Simulation summary

Formula, Space group, Case, Functional, Remark, Work function [eV]
(001) Ti₅WRu₆ surface, Immm, slab thickness = 6.5 Å, DFT-PBEsol, -, 4.59
TaPt, Pmma, "(001) surface, 9.9 Å film", rev-vdW-DF2, -, 4.44
(110) MnNiSn surface, F-43m, slab thickness = 8.2 Å, DFT-PBEsol, -, 4.39
(10-10) SrIrRh₂Ga₄ surface, R-3m, slab thickness = 4.8 Å, DFT-PBEsol, "doubtful: the cells may differ in a second way, such as a distortion that only some of them made, so their differences needn't come from the stated change", 4.13